DFT results

| Formula | Space group | System | Theory | Remark | Result |
|---|---|---|---|---|---|
| amorphous In-Ga oxide (In:Ga = 1:5) | - | O atom (bonded to 1 In and 2 Ga; 4.00 Å from the defect) at an O vacancy holding one H (charge +1; as H on metal; the missing O was bonded to 3 Ga; nearest metals Ga at 2.0 Å, Ga at 2.1 Å, Ga at 2.2 Å, In at 3.5 Å and In at 3.7 Å) | LAK on r²SCAN geometries | such values missed their lab check; a learned potential made the glass | quadrupole coupling C_Q of ¹⁷O 4.50 MHz |
| hafnium carbide (HfC) | Fm-3m | Ti diffusion via vacancies, on Hf's site, paired with a vacancy of Hf | optB86b-vdW on r²SCAN geometries | not checked against measurements; a lower path may be missing; activation energies built on it missed their lab check | migration barrier (in all three dimensions) 5.64 eV; top of the highest hop in which the guest moves (above the lowest guest-vacancy pair) 5.64 eV |